First-principles data

* LiMgZnAlTe4 in I-4, #82: r2SCAN+rVV10 volumetric mass density 4.39 g/cm³, cohesive energy (E_coh) 3.14 eV/atom
* Cu3ZrO4 in P-1, #2: r2SCAN volumetric mass density 6.21 g/cm³, energy relative to competing phases 70 meV/atom, cohesive energy (E_coh) 5.31 eV/atom, N(E_F) 0.11 per eV per atom
* CuS2 (copper disulfide) in P-421m, #113: r2SCAN+rVV10 volumetric mass density 3.91 g/cm³, energy relative to competing phases 59 meV/atom, cohesive energy (E_coh) 3.58 eV/atom, N(E_F) 0.62 per eV per atom; vs observed: CuS2 (pyrite type, Pa-3): density = 4.24 g/cm³
* Zr5B3 in P-6m2: r2SCAN volumetric mass density 6.35 g/cm³, energy relative to competing phases 11 meV/atom, cohesive energy (E_coh) 6.46 eV/atom, N(E_F) 0.40 per eV per atom
* La2Sn2Te in I4/mmm, #139: BEEF-vdW volumetric mass density 6.59 g/cm³, energy relative to competing phases 23 meV/atom, N(E_F) 0.62 per eV per atom
* MgScHfTiO6 in R3, #146: r2SCAN volumetric mass density 5.76 g/cm³, energy relative to competing phases 55 meV/atom, cohesive energy (E_coh) 6.82 eV/atom
* CsMgCrF6 in Imma: r2SCAN+U volumetric mass density 3.95 g/cm³, energy relative to competing phases -31 meV/atom
* SrHf2CoP4 in C2/m, #12: r2SCAN volumetric mass density 6.99 g/cm³, energy relative to competing phases 142 meV/atom, cohesive energy (E_coh) 5.15 eV/atom, N(E_F) 0.41 per eV per atom
* MnFeF6 in C2/c, #15: r2SCAN+U volumetric mass density 3.69 g/cm³, energy relative to competing phases 16 meV/atom
* Sc3O4 in C2/m: r2SCAN volumetric mass density 3.93 g/cm³, energy relative to competing phases 83 meV/atom, cohesive energy (E_coh) 6.94 eV/atom
* ScGe3As5 in P3m1: r2SCAN+rVV10 volumetric mass density 5.05 g/cm³, energy relative to competing phases 196 meV/atom, cohesive energy (E_coh) 3.73 eV/atom, N(E_F) 0.23 per eV per atom
* Au3IrOF4 in P-1, #2: r2SCAN volumetric mass density 10.41 g/cm³, energy relative to competing phases 2 meV/atom, cohesive energy (E_coh) 3.60 eV/atom, N(E_F) 0.23 per eV per atom
* BaSn2AsN in P1: r2SCAN volumetric mass density 4.74 g/cm³, energy relative to competing phases 56 meV/atom, cohesive energy (E_coh) 3.75 eV/atom, N(E_F) 0.12 per eV per atom
* Ag3PtSbTe4 in P21/c, #14: r2SCAN+rVV10 volumetric mass density 8.44 g/cm³, energy relative to competing phases 41 meV/atom, cohesive energy (E_coh) 3.33 eV/atom, N(E_F) 0.26 per eV per atom
* NbWCo4 in F-43m, #216: r2SCAN volumetric mass density 11.20 g/cm³, cohesive energy (E_coh) 5.53 eV/atom, N(E_F) 0.808 per eV per atom
* Ti4Cr2AlSn in P-4m2, #115: r2SCAN volumetric mass density 5.50 g/cm³, energy relative to competing phases 15 meV/atom, cohesive energy (E_coh) 4.35 eV/atom, N(E_F) 0.48 per eV per atom
* Mg2O(SO4) in I41/amd, #141: r2SCAN+U+rVV10 volumetric mass density 3.03 g/cm³
* SmAlSF4 in Cmcm, #63: r2SCAN+rVV10 volumetric mass density 4.81 g/cm³, energy relative to competing phases 114 meV/atom
* YIrB in P212121, #19: r2SCAN volumetric mass density 10.07 g/cm³, energy relative to competing phases -10 meV/atom, cohesive energy (E_coh) 6.65 eV/atom, N(E_F) 0.61 per eV per atom
* ScSn2Bi3 in Pbam, #55: r2SCAN+rVV10 volumetric mass density 8.64 g/cm³, energy relative to competing phases 78 meV/atom, cohesive energy (E_coh) 3.34 eV/atom, N(E_F) 0.45 per eV per atom
* Ca2WAl in Pmma, #51: r2SCAN volumetric mass density 4.11 g/cm³, energy relative to competing phases 78 meV/atom, cohesive energy (E_coh) 4.01 eV/atom, N(E_F) 0.56 per eV per atom
* Sr3ScInSb4 in P2/m, #10: r2SCAN volumetric mass density 4.81 g/cm³, energy relative to competing phases 56 meV/atom, cohesive energy (E_coh) 3.47 eV/atom
* ZnFeAl2Te6 in P2, #3: r2SCAN+rVV10 volumetric mass density 5.41 g/cm³, energy relative to competing phases 52 meV/atom, cohesive energy (E_coh) 3.28 eV/atom, N(E_F) 0.12 per eV per atom
* AlSiO2N in Cc, #9: r2SCAN volumetric mass density 3.95 g/cm³, cohesive energy (E_coh) 6.02 eV/atom
* VP2O7 in P21: r2SCAN+U volumetric mass density 2.97 g/cm³, energy relative to competing phases -10 meV/atom
* Ti2Ga3 in P4/m, #83, no spin: r2SCAN volumetric mass density 6.54 g/cm³, cohesive energy (E_coh) 4.08 eV/atom, N(E_F) 0.515 per eV per atom
* NiGa2Sb3 in P3m1, #156: r2SCAN+rVV10 volumetric mass density 6.40 g/cm³, energy relative to competing phases 60 meV/atom, cohesive energy (E_coh) 3.40 eV/atom, N(E_F) 0.20 per eV per atom
* YZr4O9 in P1, #1: r2SCAN volumetric mass density 5.77 g/cm³, energy relative to competing phases 83 meV/atom, cohesive energy (E_coh) 7.39 eV/atom
* NiHfSe4 in P2, #3, no spin: r2SCAN+rVV10 volumetric mass density 7.24 g/cm³, cohesive energy (E_coh) 4.62 eV/atom, N(E_F) 0.34 per eV per atom
* Ti2S in Pnnm, #58: r2SCAN volumetric mass density 4.84 g/cm³, energy relative to competing phases -46 meV/atom, cohesive energy (E_coh) 5.32 eV/atom, N(E_F) 0.62 per eV per atom; vs observed: density = 4.6 g/cm³
* CoPdZrO6 in P21/c, #14: r2SCAN+U volumetric mass density 6.41 g/cm³, energy relative to competing phases 122 meV/atom
* ScInN in P4/nmm, #129: r2SCAN+rVV10 volumetric mass density 5.79 g/cm³, energy relative to competing phases 226 meV/atom, cohesive energy (E_coh) 5.16 eV/atom, N(E_F) 0.23 per eV per atom